Simulation summary

Compound; Symmetry; Case; Method; Result
rubidium lithium bismuth chloride RbLi2BiCl6; R-3; (11-20) facet, 13.1 Å slab; DFT (PBEsol); "mean NN distance 2.555 Å; smallest interatomic separation 2.289 Å"
titanium vanadium oxide TiVO4; -; (010) slab, t_film ≈ 8 Å, surface ∥ parent {100}_tet, Se replacing the outermost O; DFT (PBEsol); "mean NN distance 1.869 Å; geometric thickness (center to center of the outermost atoms) 8.669 Å; minimum distance d_min from a substitution site to any atom in the rest of the slab 2.455 Å"
Zr3O2; R-3c; (10-11) surface, 6.9 Å film; r2SCAN meta-GGA; "mean NN distance 2.165 Å; vertical distance between the film's topmost and bottommost nuclei 5.796 Å; smallest interatomic separation 2.087 Å"
intermetallic Ca5Ag4Zn; P4/mmm; (110) facet, 10.3 Å slab; r2SCAN meta-GGA; "mean NN distance 3.048 Å; vertical distance between the film's topmost and bottommost nuclei 8.059 Å; smallest interatomic separation 3.026 Å"
yttrium scandium oxide YScO4; Cm; (010) facet, 8.9 Å slab; HSE06 hybrid DFT; "mean NN distance 1.878 Å; vertical distance between the film's topmost and bottommost nuclei 7.307 Å; smallest interatomic separation 1.429 Å"
ordered Zr0.5Ti0.5O2; P2/c; (010) facet, 5.1 Å slab; DFT (PBEsol); "mean NN distance 1.882 Å; vertical distance between the film's topmost and bottommost nuclei 4.335 Å; smallest interatomic separation 1.803 Å"
LiSrP; P-6m2; (11-20) surface, 4.2 Å film; r2SCAN meta-GGA; "mean NN distance 2.553 Å; vertical distance between the film's topmost and bottommost nuclei 2.831 Å; smallest interatomic separation 2.333 Å"
Zr4ZnIn; C2/m; (110) surface, 10.9 Å film; r2SCAN meta-GGA; "mean NN distance 2.890 Å; vertical distance between the film's topmost and bottommost nuclei 8.943 Å; smallest interatomic separation 2.784 Å"
Sc3Se; -; (001) film, about 8 Å thick, with Er for the outermost Sc; DFT (PBEsol); "mean NN distance 2.774 Å; geometric thickness (center to center of the outermost atoms) 8.084 Å; minimum distance d_min from a substitution site to any atom in the rest of the slab 2.932 Å"
indium selenide In3Se2; Fdd2; (100) facet, 9.1 Å slab; DFT (PBEsol); "mean NN distance 2.715 Å; vertical distance between the film's topmost and bottommost nuclei 8.706 Å; smallest interatomic separation 2.685 Å"
silver cadmium gallium sulfide AgCd2GaS4; I-42m; (100) facet, 14.4 Å slab; HSE06 hybrid DFT; "mean NN distance 2.358 Å; vertical distance between the film's topmost and bottommost nuclei 14.74 Å; smallest interatomic separation 2.212 Å"
intermetallic TiIr2In; P4/mmm; (110) facet, 6.3 Å slab; r2SCAN meta-GGA; "mean NN distance 2.641 Å; vertical distance between the film's topmost and bottommost nuclei 4.995 Å; smallest interatomic separation 2.539 Å"
SrRu2SiP; I4mm; (100) facet, 4.1 Å slab; r2SCAN meta-GGA; "mean NN distance 2.438 Å; vertical distance between the film's topmost and bottommost nuclei 2.208 Å; smallest interatomic separation 2.237 Å"
Co3Al; Fm-3m; (110) surface, 4.0 Å film; DFT (PBEsol); "mean NN distance 2.324 Å; vertical distance between the film's topmost and bottommost nuclei 2.447 Å; smallest interatomic separation 2.278 Å"
vanadium(V) oxyfluoride; P21/c; nanosheet, number of layers: 2; r2SCAN+D3(BJ); "mean NN distance 1.702 Å; geometric thickness (center to center of the outermost atoms) 10.06 Å; mean interlayer d-spacing 5.593 Å"
B3NPAs; Cm; (010) facet, 7.4 Å slab; r2SCAN meta-GGA; "mean NN distance 1.709 Å; vertical distance between the film's topmost and bottommost nuclei 6.537 Å; smallest interatomic separation 1.435 Å"
GdTaO4; P2/c; (010) surface, 16.4 Å film; DFT (PBEsol); "mean NN distance 1.968 Å; vertical distance between the film's topmost and bottommost nuclei 15.52 Å; smallest interatomic separation 1.838 Å"
rock-salt scandium arsenide; -; (001) facet, 13.5 Å slab; r2SCAN meta-GGA; "mean NN distance 2.700 Å; vertical distance between the film's topmost and bottommost nuclei 11.12 Å; smallest interatomic separation 2.644 Å"
pyrite-type zinc peroxide; -; (001) facet, 4.9 Å slab; HSE06 hybrid DFT; "mean NN distance 1.659 Å; vertical distance between the film's topmost and bottommost nuclei 3.272 Å; smallest interatomic separation 1.470 Å"
Ni2CuAl; Pmmm; (110) surface, 4.1 Å film; r2SCAN meta-GGA; "mean NN distance 2.400 Å; vertical distance between the film's topmost and bottommost nuclei 2.370 Å; smallest interatomic separation 2.396 Å"
intermetallic ZrTiAg; -; (100) slab, approx. thickness 9 Å, Hg instead of the outermost Ag; DFT (PBEsol); "mean NN distance 2.794 Å; geometric thickness (center to center of the outermost atoms) 8.091 Å; minimum distance d_min from a substitution site to any atom in the rest of the slab 2.830 Å"
ScHf2Zr3N6; C2/m; (010) surface, 9.6 Å film; r2SCAN meta-GGA; "mean NN distance 2.186 Å; vertical distance between the film's topmost and bottommost nuclei 7.888 Å; smallest interatomic separation 2.126 Å"
TaNbCN; P3m1; (11-20) facet, 4.5 Å slab; r2SCAN meta-GGA; "mean NN distance 2.098 Å; vertical distance between the film's topmost and bottommost nuclei 2.801 Å; smallest interatomic separation 2.025 Å"
Ba2Se3; P-1; (010) surface, 4.9 Å film; HSE06 hybrid DFT; "mean NN distance 2.861 Å; vertical distance between the film's topmost and bottommost nuclei 3.037 Å; smallest interatomic separation 2.724 Å"
NaSnF2Cl; P21/m; (110) facet, 10.0 Å slab; DFT (PBEsol); "mean NN distance 2.254 Å; vertical distance between the film's topmost and bottommost nuclei 10.61 Å; smallest interatomic separation 2.058 Å"
BaSrSbI; R3m; (11-20) facet, 7.3 Å slab; HSE06 hybrid DFT; "mean NN distance 3.276 Å; vertical distance between the film's topmost and bottommost nuclei 5.054 Å; smallest interatomic separation 3.157 Å"
β-osmium tetraphosphide; P-1; (001) facet, 18.7 Å slab; r2SCAN meta-GGA; "mean NN distance 2.217 Å; vertical distance between the film's topmost and bottommost nuclei 17.82 Å; smallest interatomic separation 2.157 Å"
Fe4Pt4Ni; I4/mmm; (100) surface, 12.1 Å film; DFT (PBEsol); "mean NN distance 2.561 Å; vertical distance between the film's topmost and bottommost nuclei 10.65 Å; smallest interatomic separation 2.428 Å"
intermetallic Zr3Pt3ZnAl2; Amm2; (010) facet, 6.1 Å slab; r2SCAN meta-GGA; "mean NN distance 2.650 Å; vertical distance between the film's topmost and bottommost nuclei 4.494 Å; smallest interatomic separation 2.604 Å"
hafnium cobalt germanide Hf3CoGe2; Pnma; (100) facet, 10.5 Å slab; r2SCAN meta-GGA; "mean NN distance 2.503 Å; vertical distance between the film's topmost and bottommost nuclei 10.33 Å; smallest interatomic separation 2.345 Å"
LaCoBC; P4/nmm; (001) surface, 7.7 Å film; DFT (PBEsol); "mean NN distance 1.938 Å; vertical distance between the film's topmost and bottommost nuclei 4.965 Å; smallest interatomic separation 1.515 Å"
TiCoAl; I4mm; (100) surface, 8.5 Å film; r2SCAN meta-GGA; "mean NN distance 2.386 Å; vertical distance between the film's topmost and bottommost nuclei 7.012 Å; smallest interatomic separation 2.256 Å"